DFT results

According to HSE06, a (1 0 1)-oriented FePt5 surface in P4/mmm (film 8.0 angstroms in thickness) has an electronic density of states near the Fermi level (within about 0.2 eV) of 0.531 states/eV per atom, a spin polarization P close to the Fermi level of -36.14 % and a largest on-site spin moment of 3.695 μ_B.

At the optB86b-vdW level, ZrNiSi in I4/mmm shows an electronic density of states near the Fermi level (within about 0.2 eV) of 0.682 states/eV per atom.

At the r2SCAN+rVV10 level, a (10-10)-oriented YbNiAl surface in P-62m (film 22.8 angstroms in thickness) (remark: doubtful) shows an electronic density of states near the Fermi level (within about 0.2 eV) of 1.533 states/eV per atom.

According to HSE06, La2Al2Se in R-3m has an electronic density of states near the Fermi level (within about 0.2 eV) of 0.342 states/eV per atom.

At the PBEsol+SOC level, a (1 1 0)-oriented Hf2MnIr surface in P4/mmm (film 4.5 angstroms in thickness) shows an electronic density of states near the Fermi level (within about 0.2 eV) of 1.048 states/eV per atom, a largest on-site spin moment of 2.578 μ_B and a magnitude of the largest atomic orbital magnetic moment of 0.022 μ_B.

At the LDA level, a (1 0 0)-oriented YIr2GaSi surface in P4/nmm (film 10.2 angstroms in thickness) shows an electronic density of states near the Fermi level (within about 0.2 eV) of 0.649 states/eV per atom.

According to TASK, a thin (10-10)-oriented layer of MgZrAl (slab thickness of about 14 Å, indexed in the ordered cell, Al atoms nearest the surface replaced with In) (remark: doubtful: the average over energy may be far from the value at the Fermi level itself, and can even change the other way) has an electronic density of states near the Fermi level (within about 0.2 eV) of 0.621 states/eV per atom.

According to r²SCAN, a (1 0 0)-oriented MgNi2Si2 surface in I4/mmm (film 11.4 angstroms in thickness) has an electronic density of states near the Fermi level (within about 0.2 eV) of 0.436 states/eV per atom.